orthorhombic CaGe2O5 (gap: HSE06, wavelength: 589, thickness: 500) was studied in r2SCAN with independent particles and HSE06's gap, at 589 nm, where its sub-direct-gap refractive index n(589 nm) equals 1.88 and its Δn at 589 nm (for hν < direct Eg) equals 0.073.
enargite-type copper thiophosphate (gap: HSE06, wavelength: 589, thickness: 500) was studied in r2SCAN with independent particles and HSE06's gap, at 589 nm, where its sub-direct-gap refractive index n(589 nm) equals 3.06 and its Δn at 589 nm (for hν < direct Eg) equals 0.037.
Within r2SCAN+U with independent particles and HSE06's gap, at 589 nm, MnHfO3 (space group R3c, No. 161) (gap: HSE06, wavelength: 589, thickness: 500) is found to have a sub-direct-gap refractive index n(589 nm) of 2.07 and a Δn at 589 nm (for hν < direct Eg) of 0.039.
Within r2SCAN+U with independent particles and HSE06's gap, at 589 nm, Ni19FeO20 (space group C2/c, No. 15) (gap: HSE06, wavelength: 589, thickness: 500) is found to have a sub-direct-gap refractive index n(589 nm) of 2.33 and a Δn at 589 nm (for hν < direct Eg) of 0.003.
BaMg6Al6Ti2O20 (space group R-3, No. 148) (gap: HSE06, wavelength: 589, thickness: 500) was studied in r2SCAN+U with independent particles and HSE06's gap, at 589 nm, where its sub-direct-gap refractive index n(589 nm) equals 1.84 and its Δn at 589 nm (for hν < direct Eg) equals 0.038.
Within r2SCAN+rVV10 with independent particles and HSE06's gap, at 589 nm, Li6MgTe4 (space group Cmcm, No. 63) (gap: HSE06, wavelength: 589, thickness: 500) is found to have a sub-direct-gap refractive index n(589 nm) of 2.31 and a Δn at 589 nm (for hν < direct Eg) of 0.030.
orthorhombic yttrium trifluoride (gap: HSE06, wavelength: 589, thickness: 500) was studied in r2SCAN with independent particles and HSE06's gap, at 589 nm, where its sub-direct-gap refractive index n(589 nm) equals 1.57 and its Δn at 589 nm (for hν < direct Eg) equals 0.036.
SnO(SO4) (space group Pnma, No. 62) (gap: HSE06, wavelength: 589, thickness: 500) was studied in r2SCAN with independent particles and HSE06's gap, at 589 nm, where its sub-direct-gap refractive index n(589 nm) equals 1.70 and its Δn at 589 nm (for hν < direct Eg) equals 0.039.